1. CdZnS2 (space group Cm), +1% uniaxial strain along [001]: PBEsol hole mass (harmonic mean over directions) 0.320 m_e, energy relative to the unstrained cell 0.438 meV/atom, uniaxial stress, positive in tension 0.713 GPa
2. Ba2SrTi3O9 (space group Pmm2), +4.5% shear strain between [100] and [001]: PBE (remark: doubtful: the cells may differ in a second way, such as a distortion that only some of them made, so their differences needn't come from the stated change) hole mass (harmonic mean over directions) 1.296 m_e, energy relative to the unstrained cell 5.998 meV/atom, shear stress 3.780 GPa
3. Ga<sub>5</sub>AlN<sub>6</sub> (space group Cm, monoclinic): PBE hole mass (harmonic mean over directions) 0.466 m_e
4. Mg2TiGeO6 (space group R3), +0.8% biaxial strain in the (0001) plane: PBE (remark: doubtful) hole mass (harmonic mean over directions) 1.792 m_e
5. SrIn2P2 (space group P63/mmc), -1.5% uniaxial strain along [0001]: PBE hole mass (harmonic mean over directions) 0.080 m_e
6. LaTaO<sub>4</sub> (space group P-4m2, tetragonal): PBEsol hole mass (harmonic mean over directions) 6.293 m_e
7. Al8Te2Se5S (space group Pm), +1.5% uniaxial strain along [100]: PBE+D3(BJ) hole mass (harmonic mean over directions) 0.409 m_e, energy relative to the unstrained cell 1.358 meV/atom, uniaxial stress, positive in tension 1.156 GPa
8. YScIn<sub>2</sub>N<sub>4</sub> (space group R-3m, rhombohedral): PBEsol hole mass (harmonic mean over directions) 0.608 m_e, shear modulus (Hill average) 96.18 GPa, Young's modulus (Hill average) 245.6 GPa, elastic constant C11 350.9 GPa, elastic constant C12 113.7 GPa
9. Al4Sb3P (space group P-43m), +1% uniaxial strain along [111]: WC hole mass (harmonic mean over directions) 0.190 m_e, energy relative to the unstrained cell 0.856 meV/atom, uniaxial stress, positive in tension 1.001 GPa
10. cubic SrF<sub>2</sub> (space group Fm-3m, cubic), (001) in-plane biaxial strain of +1.5%: PBE hole mass (harmonic mean over directions) 2.263 m_e, energy relative to the unstrained cell 2.908 meV/atom, mean in-plane stress, positive in tension 1.867 GPa
11. LaInScAlO6 (space group I-4): PBEsol hole mass (harmonic mean over directions) 1.136 m_e
12. SnSi<sub>3</sub>O<sub>8</sub> (space group P2/m, monoclinic): PBE hole mass (harmonic mean over directions) 1.387 m_e, shear modulus (Hill average) 152.1 GPa, Young's modulus (Hill average) 377.6 GPa, Poisson's ratio (Hill average) 0.241, longitudinal speed of sound in a polycrystal 9.407 km/s